Simulation summary

PdRbCsC2 (P3m1, no. 156) / r2SCAN+rVV10 / crystal density: 4.24 g cm⁻³ / energy above the convex hull of competing phases: 20 meV atom⁻¹ / energy of cohesion: 4.32 eV/atom
Hg2Sr (Imma, no. 74) / DFT-r2SCAN / crystal density: 9.54 g cm⁻³ / energy above the convex hull of competing phases: -45 meV atom⁻¹ / energy of cohesion: 1.47 eV/atom / DOS at the Fermi level: 0.58 per eV per atom
NaLiCu2O4 (P-1) / DFT-r2SCAN / crystal density: 4.43 g cm⁻³ / energy above the convex hull of competing phases: 33 meV atom⁻¹ / energy of cohesion: 3.91 eV/atom
antiperovskite SnFe3N (Pm-3m, no. 221) / DFT-r2SCAN / crystal density: 8.32 g cm⁻³ / energy of cohesion: 4.33 eV/atom / DOS at the Fermi level: 0.576 per eV per atom
KBrCl2 (Pbca, no. 61) / r2SCAN+rVV10 / crystal density: 2.71 g cm⁻³ / energy of cohesion: 2.52 eV/atom
LiK5Sb2 (P6_3/mmc, no. 194) / DFT-r2SCAN / crystal density: 2.27 g cm⁻³ / energy above the convex hull of competing phases: 20 meV atom⁻¹ / energy of cohesion: 1.94 eV/atom
InTl2Li2 (I4/mmm, no. 139) / DFT-r2SCAN / crystal density: 8.02 g cm⁻³ / energy above the convex hull of competing phases: 46 meV atom⁻¹ / energy of cohesion: 2.15 eV/atom / DOS at the Fermi level: 0.27 per eV per atom
VSrO3F (Pnma, no. 62) / DFT-r2SCAN / crystal density: 3.71 g cm⁻³ / energy of cohesion: 5.79 eV/atom